Randomly placed Nb atoms on Sc sites in Al3Sc (Pm-3m) (12.0 per 100 lattice sites, or 48% of the Sc sites) was studied in DFT (PBEsol), where its typical d<sub>NN</sub>(Nb–Nb) equals 4.00 angstrom, its typical distance d(Nb–Sc) to the closest Sc atom equals 4.01 angstrom, its typical distance d(Nb–Al) to the closest Al atom equals 2.81 angstrom, its typical d<sub>NN</sub>(Sc–Sc) equals 4.01 angstrom, its typical distance d(Sc–Al) to the closest Al atom equals 2.84 angstrom and its typical d<sub>NN</sub>(Al–Al) equals 2.82 angstrom.

Within DFT (PBEsol), niobium atoms randomly occupying ruthenium lattice sites in hexagonal ruthenium (P6<sub>3</sub>/mmc, #194) (N<sub>defects</sub>/N<sub>sites</sub> = 12.0/100) is found to have a typical d<sub>NN</sub>(Nb–Nb) of 2.81 angstrom, a typical distance d(Nb–Ru) to the closest Ru atom of 2.62 angstrom and a typical d<sub>NN</sub>(Ru–Ru) of 2.61 angstrom.